the gas-phase reaction [In(OtBu)3]2 → 2 In(OtBu)3
functional: a collision-limit estimate on r2SCAN-D4//PBE0-D3(BJ)
remark: not checked against measurements
log10(k∞,max/s⁻¹) at 200 °C: -4.0
log10(k∞,max/s⁻¹) at 300 °C: 0.3
log10(k∞,max/s⁻¹) at 400 °C: 3.4

the gas-phase reaction IrI2 → IrI + I
functional: a collision-limit estimate on ωB97M-V//PBE0-D3(BJ)
remark: not checked against measurements; spin-orbit coupling is treated only roughly
log10(k∞,max/s⁻¹) at 200 °C: -12.0
log10(k∞,max/s⁻¹) at 300 °C: -7.0
log10(k∞,max/s⁻¹) at 400 °C: -3.5

gas-phase reaction [Ta(NH2)5]2 → 2 Ta(NH2)5
functional: a collision-limit estimate on PBE0-D3(BJ)
remark: not checked against measurements
log10(k∞,max/s⁻¹) at 200 °C: 7.2
log10(k∞,max/s⁻¹) at 300 °C: 9.7
log10(k∞,max/s⁻¹) at 400 °C: 11.4

gas-phase reaction AsF2 → AsF + F
functional: a collision-limit estimate on r2SCAN-D4//PBE0-D3(BJ)
remark: not checked against measurements
log10(k∞,max/s⁻¹) at 200 °C: -33.3
log10(k∞,max/s⁻¹) at 300 °C: -24.7
log10(k∞,max/s⁻¹) at 400 °C: -18.6

the gas-phase reaction Hf(NMe2)3(SMe) → Hf(NMe2)3 + SMe
functional: a collision-limit estimate on ωB97M(2)//PBE0-D3(BJ)
remark: not checked against measurements
log10(k∞,max/s⁻¹) at 200 °C: -25.3
log10(k∞,max/s⁻¹) at 300 °C: -17.6
log10(k∞,max/s⁻¹) at 400 °C: -12.2

gas-phase reaction MoCl3(OH)2 → MoCl2(OH)2 + Cl
functional: a collision-limit estimate on CCSD(T)//PBE0-D3(BJ)
remark: not checked against measurements
log10(k∞,max/s⁻¹) at 200 °C: -8.9
log10(k∞,max/s⁻¹) at 300 °C: -4.4
log10(k∞,max/s⁻¹) at 400 °C: -1.2

the gas-phase reaction TaEt → Ta + Et
functional: a collision-limit estimate on ωB97M-V//PBE0-D3(BJ)
remark: not checked against measurements; spin-orbit coupling is treated only roughly
log10(k∞,max/s⁻¹) at 200 °C: -4.7
log10(k∞,max/s⁻¹) at 300 °C: -1.1
log10(k∞,max/s⁻¹) at 400 °C: 1.4

gas-phase reaction LaCp2Ph → LaCp2 + Ph
functional: a collision-limit estimate on r2SCAN-D4//PBE0-D3(BJ)
remark: not checked against measurements
log10(k∞,max/s⁻¹) at 200 °C: -14.8
log10(k∞,max/s⁻¹) at 300 °C: -9.0
log10(k∞,max/s⁻¹) at 400 °C: -4.9